Simulation summary

compound; space group; case; theory; remark; result
Sr2Pb; Pnma; -; HSE; -; calculated Eg (direct) 0.28 eV
GdNi7O12; Im-3; double counting: following, kelvin: 600; r2SCAN+DMFT at 600 K, paramagnetic; -; "paramagnetic DMFT band gap 0.0 eV; largest screened local moment along one axis from paramagnetic DMFT 1.07 μ_B; maximum DMFT instantaneous local moment √⟨m_z²⟩ 1.37 μ_B"
Ba5Tl2I2(100) surface; Cmce, no. 64; -; r2SCAN+rVV10; -; vacuum work function 1.93 eV
TiNb7(116) surface; I4/mmm, no. 139; -; r²SCAN; -; vacuum work function 4.15 eV
Zr8C3N4(01-12) surface; R-3m, no. 166; slab: large; r²SCAN; -; r2SCAN-calculated hydrogen adsorption energy ΔE_H -0.84 eV
LuAg16In7B8S32; I-4; (101) surface; r²SCAN; -; surface energy γ 0.31 J m⁻²
aluminum niobate(110) surface; Pbcn, no. 60; -; r²SCAN; -; surface energy γ 1.20 J m⁻²
Sc3ZrO; P4/mmm; (100) surface, slab: large; the study of adsorption in BEEF-vdW (on RPBE's structures); -; BEEF-vdW ensemble uncertainty in the H adsorption energy 0.12 eV
RaLaAuS3; Cmcm, no. 63; -; r2SCAN+rVV10; -; "effective hole mass mh* along the direction of smallest mass 0.51 m_0; hole effective mass in the heaviest direction 1.94 m_0; magnitude of the exchange splitting of the valence band edge 0.00 eV; energy separation to the next band at the valence band maximum 0.14 eV"
Ti8N5; P-4m2, no. 115; -; GGA-PBEsol; -; "shear modulus μ 114 GPa; Young's modulus (Y) 291 GPa"
Li2V2Si5O13(010) surface; P-1, no. 2; -; r²SCAN; -; "cation-site H2O adsorption energy -1.48 eV; cation-site NH3 adsorption energy -1.26 eV; ΔΔE_ads(H2O − NH3) at a metal/metalloid ion site -0.21 eV"
Y2ScN3; Immm, no. 71; neutral nitrogen monovacancy, N-rich; r²SCAN; -; energy of formation 2.78 eV
Tb4RuGa12(111) surface; Im-3m, no. 229; -; PET-MAD, on structures that it relaxed and DFT didn't; on (111), next to Ga and Tb; "activation energy for dissociative chemisorption of N2(g) (ML potential energies and geometries) 1.35 eV; ΔE‡(N2* dissociation, MLIP//MLIP) 2.71 eV; MLIP transition-state energy for N2 dissociation on MLIP-relaxed structures 1.346 eV; machine-learned force field (MLFF) energy of side-by-side N2 dissociation products at MLFF-optimized geometries -0.32 eV"
Ga8Zr32BN24; P-6m2, no. 187; no spin; r²SCAN; -; "theoretical density 6.99 g/cm^3; cohesive energy per atom 6.57 eV/atom; electronic density of states at the Fermi level N(EF) 0.238 per eV per atom"
vanadium pentoxide; Pnma, no. 62; substitutional chromium impurity at the vanadium site; r2SCAN+rVV10, against HSE06's band edges; -; "donor CTL below the CB minimum 1.92 eV; acceptor ionization energy 3.40 eV; min(ET − EV, EC − ET) for the deepest defect level 1.64 eV"
CsNdZnTe3; Cmcm, no. 63; -; r2SCAN+rVV10; -; "elongation of the equilibrium morphology 1.13; flatness of the equilibrium crystal habit 1.44; percentage of total facet area from the dominant form in the equilibrium morphology 38 %; surface energy weighted by Wulff facet area fractions 0.37 J m⁻²; E_f of a 5 nm nanoparticle -1.194 eV/atom; equilibrium crystal shape (ECS) sphericity Ψ 0.882"